Simulation summary

[GW (G0W0@PBEsol)] marcasite-type FeSe2 in #58: theoretical electronic band gap = 0.69 eV; vs expt.: band gap = 1.0 eV (orthorhombic)
[optB86b-vdW] InB7N8 in #35, pressure: 4 GPa: average electron effective mass = 0.86 m_0
[PBE] ordered W0.5Mo0.5N in #156: mean atomic volume = 11.9 Å³/atom
[AM05] CrLiSi2O6 in #15, antiferromagnetic order between adjacent (001) planes (remark: doubtful: it includes the strain energy of another functional's geometry): total energy with respect to the ferromagnetically initialized calculation = -4.23 meV per Cr atom
[PBE0] NiMnF4 in #65, uniaxial strain ε = -2.4% along [100]: total magnetic moment per atom = 0.50 μB per atom
[PBEsol] NbRuO4 in #65, -1% isotropic strain within the (001) plane: maximum first-shell bond length around niobium = 2.012 Å, lattice strain Δd/d0 of the (001) planes = 0.877 %
[PBEsol] NiCo2RuSi8 in #65, (001)-plane biaxial strain: +2%, cell clamped out of plane: theoretical electronic band gap = 0.00 eV
[PBEsol] FePd2Pt in Pmmm, +1.6% uniaxial strain along [010]: total magnetic moment per atom = 0.99 μB per atom
[PBE] VHfN2 in #123 (remark: not the ground state): ρ_calc = 10.12 g/cm3, mean nearest-neighbour (NN) spacing = 2.193 Å, a = 3.101 Å, lattice parameter c = 4.393 Å, mean V-site bond distance (CN = 6) = 2.194 Å
[PW91] WC-type CrC, -3% isotropic strain within the (0001) plane: mean atomic volume = 7.9 Å³/atom
[PBEsol] ordered Ga0.5Al0.5Bi in #156, uniaxial strain ε = -0.8% along [0001]: strain energy Es = 0.509 meV/atom, σ (uniaxial, tension positive) = -0.622 GPa
[HSE06@PBE] ordered GaTe0.5Se0.5, 2D sheet (remark: doubtful): conduction band minimum below the vacuum level = 3.53 eV
[PBE] ordered Hf0.5Zr0.5GeO4 in #38: average electron effective mass = 0.26 m_0
[HSE06] Al2PAs in R3m: theoretical electronic band gap = 2.11 eV
[HSE06@PBE] InAlCdTe4 in #82: theoretical smallest direct gap = 1.888 eV
[PBE+D3(BJ)] 2H-AlCuO2, pressure: 5 GPa: theoretical electronic band gap = 2.06 eV